Simulation summary

Q: What does TM give for a neutral Au vacancy (site 5 of 5) in PdAu12Ag3 (P4/mmm) (32-atom cell, from the pure elements) (remark: doubtful: it includes the strain energy of another functional's geometry)?
A: The formation energy is 1.12 eV.

Q: What does DFT-PBEsol give for a neutral scandium antisite on the tin site (ScSn) (5-fold site) in Ba₂ScPd₄Sn₃ (P4̄m2) (30-atom supercell, referenced to the pure elements)?
A: The formation energy is 0.68 eV.

Q: What does MACE-MPA-0 (machine-learned potential) give for a neutral Sn vacancy (site 3 of 4) in AuCu5Sn4Bi2 (P3m1) (36-atom cell, from the pure elements)?
A: The formation energy is 1.32 eV.

Q: What does PET-OMAD-S (machine-learned potential) give for a neutral selenium vacancy (VSe) in Bi₃Se₃O (P6₃/m) (28-atom supercell, referenced to the pure elements)?
A: The formation energy is 1.32 eV.

Task: estimate the DFT (LDA) result for a neutral cobalt antisite on the aluminum site (CoAl) (next to 6 Al, 4 Cu and 1 Rh) in RhCoCu₂Al₆ (P3m1) (30-atom supercell, referenced to the pure elements) (remark: doubtful: it includes the strain energy of another functional's geometry).
Answer: formation energy 1.73 eV

Task: estimate the PET-OMat-S (machine-learned potential) result for a neutral zinc vacancy (VZn) (site 2 of 2) in BaSrZn₂ (R3m) (28-atom supercell, referenced to the pure elements).
Answer: formation energy 0.72 eV

Q: What does PET-OMat-S (machine-learned potential) give for a neutral W vacancy (next to 4 Ti and 4 W) in TiW (Pmmn) (32-atom cell, Ti-rich)?
A: The formation energy is 2.16 eV.

Q: What does DFT-PBEsol give for a neutral aluminum antisite on the platinum site (AlPt) in PtAgCuAl₉ (P4mm) (48-atom supercell, referenced to the pure elements)?
A: The formation energy is 1.72 eV.

Task: estimate the r2SCAN+rVV10 result for a neutral vanadium antisite on the nickel site in Na₂NiVF₇ (Imma) (44-atom supercell, referenced to the pure elements) (remark: not the ground state).
Answer: formation energy -2.72 eV

Q: What does MS-B86bl give for a neutral Al vacancy (12-fold site) in PtAl3 (Cmcm) (32-atom cell, Al-rich) (remark: doubtful: it includes the strain energy of another functional's geometry)?
A: The formation energy is 1.68 eV.

Task: estimate the DFT-r2SCAN result for a neutral platinum antisite on the magnesium site (PtMg) in MgHfPt₂Bi₂ (Fdd2) (24-atom supercell, referenced to the pure elements).
Answer: formation energy 2.64 eV

Q: What does vdW-DF give for a neutral lead vacancy (VPb) (next to 3 S, 2 Se and 1 Te) in Pb₈S₅SeTe₂ (P2/m) (32-atom supercell, referenced to the pure elements) (remark: doubtful: it includes the strain energy of another functional's geometry)?
A: The formation energy is 2.65 eV.

Q: What does DFT-HSE06 give for a neutral interstitial helium atom (Heᵢ) in LiCaUF₈ (I4̄) (33-atom supercell, referenced to the pure elements) (remark: doubtful: it includes the strain energy of another functional's geometry)?
A: The formation energy is 0.39 eV.

Q: What does DFT-PBEsol give for a neutral palladium vacancy (VPd) (site 5 of 5) in ZrPd₁₄Au (P4/mmm) (32-atom supercell, referenced to the pure elements)?
A: The formation energy is 1.57 eV.

Q: What does DFT-PBEsol give for a neutral germanium vacancy (VGe) (site 2 of 5) in Sn₃Si₃CGe₅ (Cm) (36-atom supercell, referenced to the pure elements)?
A: The formation energy is 2.90 eV.

Task: estimate the DFT-HSE06 result for a neutral gallium vacancy (VGa) (site 2 of 4) in In₄Ga₄As₃Sb₅ (P1) (32-atom supercell, referenced to the pure elements) (remark: doubtful: it includes the strain energy of another functional's geometry).
Answer: formation energy 3.36 eV